Within r2SCAN+SOC, monoclinic Ti$_2$V$_4$MoWSi$_4$ (space group Cm) is found to have a density of states within about 0.4 eV of the Fermi level of 0.666 states/eV per atom.

Within DFT (r2SCAN), aluminum substituting for cobalt (site 3 of 3) in tetragonal Co$_3$Pt$_2$Pd$_2$Ni (space group P$\bar{4}$m2) (1 in 12) (remark: doubtful) is found to have a density of states within about 0.4 eV of the Fermi level of 0.810 states/eV per atom.

Neutral scandium on the zinc site in rhombohedral Sc$_4$PdZnAl$_2$ (space group R$\bar{3}$m) (32-atom cell) was studied in hybrid DFT (HSE06), where its density of states within about 0.4 eV of the Fermi level equals 0.555 states/eV per atom.

Within DFT (r2SCAN), trigonal HfNb$_2$C$_3$ (space group P$\bar{3}$m1) is found to have a density of states within about 0.4 eV of the Fermi level of 0.289 states/eV per atom.

Within hybrid DFT (HSE06), a neutral gold monovacancy (site 2 of 3) in monoclinic Au$_8$In (space group C2/m) (27-atom cell) is found to have a density of states within about 0.4 eV of the Fermi level of 0.245 states/eV per atom.

Within MS1, monoclinic Ti$_3$TaC (space group C2/m) is found to have a density of states within about 0.4 eV of the Fermi level of 0.899 states/eV per atom.

Cd substituting for Cu (site 1 of 2) in Cu3AsSe4 (space group I-42m) (16.7% Cd) was studied in HSEsol (remark: doubtful: the average over energy may be far from the value at the Fermi level itself, and can even change the other way), where its density of states within about 0.4 eV of the Fermi level equals 0.193 states/eV per atom.

LaIrSb (space group P31m) was studied in DFT (r2SCAN), where its density of states within about 0.4 eV of the Fermi level equals 0.518 states/eV per atom.

Within DFT (LDA), tetragonal RbF$_2$ (space group I4/mmm) (remark: doubtful: the average over energy may be far from the value at the Fermi level itself, and can even change the other way) is found to have a density of states within about 0.4 eV of the Fermi level of 0.755 states/eV per atom.

orthorhombic Fe$_6$Pt$_5$Ni (space group Immm) was studied in DFT-PBEsol, where its density of states within about 0.4 eV of the Fermi level equals 0.786 states/eV per atom, its spin polarisation near the Fermi level equals -27.56 % and its largest spin moment on one atom equals 2.861 μB.

Within hybrid DFT (HSE06), germanium substituting for antimony in cubic CuSbF$_6$ (space group Fm$\bar{3}$m) (1 in 4) is found to have a density of states within about 0.4 eV of the Fermi level of 0.108 states/eV per atom, a spin polarisation near the Fermi level of -97.31 %, a net spin moment of the cell of 1 μB and a largest spin moment on one atom of 0.350 μB.

tetragonal LaSnSe (space group I4/mmm) was studied in rev-vdW-DF2, where its density of states within about 0.4 eV of the Fermi level equals 0.512 states/eV per atom.

Within hybrid DFT (HSE06), ruthenium substituting for rhodium in tetragonal TaRhNiCu (space group I$\bar{4}$m2) (12.5% Ru) is found to have a density of states within about 0.4 eV of the Fermi level of 0.357 states/eV per atom.

tetragonal Rh$_3$Cu (space group I4/mmm) was studied in vdW-DF3-opt2, where its density of states within about 0.4 eV of the Fermi level equals 1.488 states/eV per atom.

Germanium substituting for tin (site 2 of 2) in monoclinic CuSn$_2$Sb$_3$ (space group Cc) (1 in 12) was studied in optB88-vdW, where its density of states within about 0.4 eV of the Fermi level equals 0.201 states/eV per atom.

hexagonal AuAl (space group P$\bar{6}$m2) was studied in N12, where its density of states within about 0.4 eV of the Fermi level equals 0.267 states/eV per atom.